Calculated properties

[optB88-vdW//rev-vdW-DF2] CH3CH(CH3)OH(ads) on Ru(0001) at a preadsorbed dmpd coverage of 1.3 nm⁻², 1.59 nm² cell, dmpd: 2,4-dimethylpentadienyl (remark: the same calculation in rev-vdW-DF2 missed its lab check on clean surfaces; the clean surface's cell may differ in width): change in adsorbate binding energy from the clean surface (positive = weakened, negative = strengthened) = 0.10 eV
[RPBE//rev-vdW-DF2] CH3CH2I adsorbed on Mo(110) precovered with 1.7 C6H6 per nm², 1.75 nm² cell (remark: the same calculation in rev-vdW-DF2 missed its lab check on clean surfaces; the clean surface's cell may differ in width): change in adsorbate binding energy from the clean surface (positive = weakened, negative = strengthened) = 0.33 eV